r2SCAN ΔSCF gives an O atom (bonded to 1 Nb at 2.04 Å and 3 Mo at 2.09 to 2.16 Å; bonded to the added Nb; 1.3 Å outside the electrode's outer plane) at Nb on Al's site (2.1 Å into the amorphous Al2O3 from the electrode's outer plane) in a stack of Mo(110)/a-Al₂O₃/Mo(110) MIM structure with 6.2 added oxygen atoms per nm² (remark: atoms' shifts narrowly missed their lab check; one small model of the interface; the stack has a lower, rebuilt form; the oxide's binding energies are probably too high) a core-level O 1s binding energy (from the Fermi level, calibrated to one measured line) of 531.04 eV.
PBEsol ΔSCF on r2SCAN+rVV10 geometries gives an O atom (bonded to H and P; donating an H bond to O; O-P 1.56 Å) of intact adsorbed BuPO3H2 on hydroxylated m-HfO₂(-111) slab with 2.3 singly coordinated and 2.3 bridge-bonded OH groups per nm² of surface (adsorbate coverage of 0.76 per nm²) (remark: its lab check passed, but had no case like this; at best metastable, as a reacted form is lower) a core-level O 1s binding energy (from the vacuum level of the adsorbate-free surface, calibrated to one measured line) of 537.79 eV and a core-level O 1s binding-energy shift (relative to the substrate's own line) of 2.44 eV.
PBEsol ΔSCF on r2SCAN+rVV10 geometries gives an O atom (in a molecule with no bond to the surface; bonded to P) of intact adsorbed BuPO3H2 on amorphous SiO₂ with a surface Si-CH₃ density of 4.1 nm⁻² (adsorbate coverage of 0.69 per nm²) (remark: its lab check passed, but had no case like this; one small patch, and a learned potential made the glass) a core-level O 1s binding energy (from the vacuum level of the adsorbate-free surface, calibrated to one measured line) of 535.44 eV and a core-level O 1s binding-energy shift (relative to the substrate's own line) of -1.87 eV.
PBEsol ΔSCF on r2SCAN+rVV10 geometries predicts that a surface O atom (bonded to 3 Zr, and to Hf of the adsorbate; 0.9 Å below the adsorbate-free surface's top heavy atom) beside the adsorbed product of the step O-H* + Hf(NMe2)4 → O-Hf(NMe2)3* + HNMe2 on surface-hydroxylated m-ZrO₂(-111) (4.5 OH_br/nm²) (adsorbate coverage of 0.75 per nm²) (remark: its lab check passed, but had no case like this; the product may have lower forms) has a core-level O 1s binding energy (from the vacuum level of the adsorbate-free surface, calibrated to one measured line) of 534.77 eV and a core-level O 1s binding-energy shift (relative to the substrate's own line) of -0.06 eV.
r2SCAN ΔSCF on r2SCAN+rVV10 geometries gives a surface O atom (bonded to 3 Al, and to Ga of the adsorbate; 2.0 Å below the adsorbate-free surface's top heavy atom) beside intact adsorbed GaMe3 on F/a-Al₂O₃ at 7.2 F atoms nm⁻² (adsorbate coverage of 0.90 per nm²) (remark: its lab check passed, but had no case like this; one small patch, and a learned potential made the glass; the surface is metastable, as it has a lower form; at best metastable, as a reacted form is lower; a bond of the surface opens) a core-level O 1s binding energy (from the vacuum level of the adsorbate-free surface, calibrated to one measured line) of 538.62 eV, a core-level O 1s binding-energy shift (relative to the substrate's own line) of 0.90 eV, an initial-state part of the O 1s shift (relative to the substrate's own line) of 0.98 eV and a final-state (screening) part of the O 1s shift (relative to the substrate's own line) of -0.08 eV.
RPBE ΔSCF on r2SCAN+rVV10 geometries predicts that an O atom (bonded to C, and to Ir of the surface) of intact adsorbed acetic acid on Ir(111) with a quarter monolayer of O adsorbed at fcc hollows in a (2×2) pattern (adsorbate coverage of 0.98 per nm²) (remark: at best metastable, as a reacted form is lower) has a core-level O 1s binding energy (from the Fermi level, calibrated to one measured line) of 531.95 eV.
PBEsol ΔSCF on r2SCAN+rVV10 geometries gives a surface O atom (bonded to 2 H and In; donating an H bond to Cl, donating an H bond to O; 0.3 Å above the adsorbate-free surface's top heavy atom) beside intact adsorbed HfCl4 on amorphous InGaZnO4 with 6.9 OH per nm² (coverage 0.86 per nm²) (remark: its lab check passed, but had no case like this; one small patch, and a learned potential made the glass; the surface is metastable, as it has a lower form; a bond of the surface opens) a core-level O 1s binding energy (from the vacuum level of the adsorbate-free surface, calibrated to one measured line) of 537.63 eV and a core-level O 1s binding-energy shift (relative to the substrate's own line) of 2.98 eV.
PBEsol ΔSCF on r2SCAN+rVV10 geometries gives an O atom (bonded to C and Hf; accepting an H bond from O; one of 4 alike) of intact adsorbed Hf(OMe)4 on Si(100)-(2×1) with every dimer capped by one OH and one H, the OH groups aligned on one side of the row (adsorbate coverage of 0.85 per nm²) (remark: its lab check passed, but had no case like this) a core-level O 1s binding energy (from the vacuum level of the adsorbate-free surface, calibrated to one measured line) of 536.05 eV.